Calculated properties

Task: estimate the a learned potential, on slabs that it relaxed and DFT didn't result for Sc6B8NF (P3m1).
Answer: area-weighted surface energy of the Wulff shape (MLIP-relaxed slabs, no DFT relaxation) 0.76 J m-2, Wulff area fraction of the main facet family from slabs relaxed with a machine-learning potential but not with DFT 81 %, Wulff shape flatness (MLIP-relaxed slabs, no DFT relaxation) 7.88, Wulff shape elongation (MLIP-relaxed slabs, no DFT relaxation) 1 and sphericity of the equilibrium crystal shape from slabs relaxed with a machine-learning potential rather than DFT 0.50

Q: What does a learned potential, on slabs that it relaxed and DFT didn't give for RbTi2O4 (P-1)?
A: The area-weighted surface energy of the Wulff shape (MLIP-relaxed slabs, no DFT relaxation) is 0.65 J m-2, the Wulff area fraction of the main facet family from slabs relaxed with a machine-learning potential but not with DFT is 42 %, the Wulff shape flatness (MLIP-relaxed slabs, no DFT relaxation) is 1.8, the Wulff shape elongation (MLIP-relaxed slabs, no DFT relaxation) is 1.45 and the sphericity of the equilibrium crystal shape from slabs relaxed with a machine-learning potential rather than DFT is 0.81.

Task: estimate the a learned potential, on slabs that it relaxed and DFT didn't result for W3SbSe5 (Cm).
Answer: area-weighted surface energy of the Wulff shape (MLIP-relaxed slabs, no DFT relaxation) 0.45 J m-2, Wulff area fraction of the main facet family from slabs relaxed with a machine-learning potential but not with DFT 67 %, Wulff shape flatness (MLIP-relaxed slabs, no DFT relaxation) 5.01, Wulff shape elongation (MLIP-relaxed slabs, no DFT relaxation) 1.11 and sphericity of the equilibrium crystal shape from slabs relaxed with a machine-learning potential rather than DFT 0.61

Task: estimate the a learned potential, on slabs that it relaxed and DFT didn't result for KPO3 (potassium metaphosphate) (P2_13).
Answer: area-weighted surface energy of the Wulff shape (MLIP-relaxed slabs, no DFT relaxation) 0.35 J m-2, Wulff area fraction of the main facet family from slabs relaxed with a machine-learning potential but not with DFT 74 %, Wulff shape flatness (MLIP-relaxed slabs, no DFT relaxation) 1, Wulff shape elongation (MLIP-relaxed slabs, no DFT relaxation) 1 and sphericity of the equilibrium crystal shape from slabs relaxed with a machine-learning potential rather than DFT 0.94